{"formula": "cubic BaSrSi", "sg": "F-43m", "xc": "LDA", "wavenumber of the lowest-lying optical phonon at the Brillouin zone centre (negative if imaginary) [cm^-1]": 98.62}
{"formula": "MgTiGa6", "sg": "P4/mmm", "xc": "MACE-MPA-0 (machine-learned potential)", "wavenumber of the lowest-lying optical phonon at the Brillouin zone centre (negative if imaginary) [cm^-1]": 70.29}